Calculated properties

Th3In5 (Cmcm) / DFT (r2SCAN) / C44: 33.4 GPa / C55: 33.0 GPa / C66: 27.0 GPa
tetragonal PdNiBaGe2 (#119) / DFT (r2SCAN) / C11: 121 GPa / C12: 22.3 GPa / C13: 43.2 GPa / C33: 58.6 GPa / C66: 12.1 GPa
triclinic Al4Sr3O9 (#2) / DFT (r2SCAN) / C24: -7.9 GPa / C25: -11.7 GPa / C26: 3.5 GPa / C34: -6.1 GPa / C35: 7.6 GPa / C36: -5.8 GPa
MoSb2O6 (P-1) / DFT (r2SCAN) / C44: 30.9 GPa / C55: 31.1 GPa / C66: 38.6 GPa / C14: -0.8 GPa / C15: 5.2 GPa / C16: 10.7 GPa